{"compound": "GeSe", "system": "2D slab", "method": "HSE06@PBE", "valence band maximum below the vacuum level [eV]": 4.4}
{"compound": "GeS2", "system": "2D slab, biaxial in-plane strain ε = +1.6%", "method": "GGA-PBE", "valence band maximum below the vacuum level [eV]": 5.8}
{"compound": "Ge2PBr", "system": "2D slab, biaxial in-plane strain ε = -1%", "method": "HSE03", "valence band maximum below the vacuum level [eV]": 5.5}
{"compound": "HfTiS4", "system": "sheet, on the lattice of HfTiSe4", "method": "GGA-PBEsol", "valence band maximum below the vacuum level [eV]": 6.2}
{"compound": "TlGaTe2", "system": "2D slab", "method": "revPBE", "remark": "doubtful", "valence band maximum below the vacuum level [eV]": 4.6}
{"compound": "PbSe", "system": "2D slab, biaxial in-plane strain ε = +1.2%", "method": "r²SCAN", "valence band maximum below the vacuum level [eV]": 4.8}
{"compound": "GeNBr", "system": "2D slab, at the lattice parameters of TiNBr", "method": "HSE06", "valence band maximum below the vacuum level [eV]": 7.4}
{"compound": "ordered In0.5Ga0.5S", "system": "2D slab, at the lattice parameters of InGaSe2", "method": "LDA", "valence band maximum below the vacuum level [eV]": 6.3}
{"compound": "ordered BiOCl0.5Br0.5", "system": "2D slab", "method": "GGA-PBEsol", "valence band maximum below the vacuum level [eV]": 7.2}
{"compound": "Bi2Te2Se", "system": "2D slab, biaxial in-plane strain ε = +0.75%", "method": "r²SCAN", "valence band maximum below the vacuum level [eV]": 5.7}
{"compound": "MoSTe", "system": "2D slab", "method": "r²SCAN", "remark": "doubtful", "valence band maximum below the vacuum level [eV]": 4.5}
{"compound": "GeSn2S3Se3", "system": "2D slab", "method": "GGA-PBEsol", "remark": "doubtful", "valence band maximum below the vacuum level [eV]": 6.2}
{"compound": "WS2", "system": "2D slab, biaxial in-plane strain ε = +4%", "method": "GGA-PBEsol", "valence band maximum below the vacuum level [eV]": 5.6}
{"compound": "Sn2SSe3", "system": "sheet", "method": "GGA-PBEsol", "remark": "doubtful", "valence band maximum below the vacuum level [eV]": 6.0}
{"compound": "ZnCdP2S6", "system": "sheet", "method": "GGA-PBE", "valence band maximum below the vacuum level [eV]": 6.2}
{"compound": "ZnGeBr6", "system": "2D slab", "method": "GGA-PBE", "valence band maximum below the vacuum level [eV]": 7.0}